Calculated properties

compound  symmetry  case  theory  remark  (ρ₀λ)_a, constant mean free path [×10⁻¹⁶ Ω m²]  ρ₀λ product along c (constant mean free path approximation) [×10⁻¹⁶ Ω m²]  ρ·λ (constant-MFP model, with ρ taken as 3/Tr σ) [×10⁻¹⁶ Ω m²]
NaBi  P4/mmm, #123  r2SCAN structure  LAK  without dispersion, so weakly bound layers or chains may lie too far apart; the lattice has imaginary phonons at 295 K in one or more functionals  9.36  32.6  12.3